DFT results

When BiSbSe3 in C2/m is calculated with PBE+D3(BJ), the mean atomic volume is 27 Å³/atom.
We ran BLYP on In$_6$As in R-3m, rhombohedral and found that its density of states within about 0.4 eV of the Fermi energy is 0.547 states/eV per atom.
We ran DFT (PBEsol) on GeSiO$_4$ in C2, monoclinic (+3% strain applied along the [001] axis) and found that its computed minimum vertical band gap is 4.425 eV.
When trigonal LaBiSc2O6 in P3m1, #156 (at p = 5 GPa) is calculated with DFT (PBE), the direction-averaged hole mass m$_h$ (harmonic mean) is 1.704 m_0.